Computed values

We ran RPBE//r2SCAN+rVV10 on the reaction Zr(OCH3)2* + F* + Si(CH3)3(OCH3)(g) → Zr(OCH3)3* + SiF(CH3)3(g) at a top Zr atom (originally bonded to 6 F; already out on the surface, 6.4 Å from its lattice site) on fluorinated monoclinic ZrO2(-111), with 18.0 F per nm² (in a rebuilt form of the surface, 1.33 nm² cell) (remark: not checked against measurements; includes a rearrangement of the surface; the surface has many rebuilt forms, and lower ones may exist; the surface is metastable, as it has a lower form) and found that its ΔE_uptake of the ligand is -0.11 eV.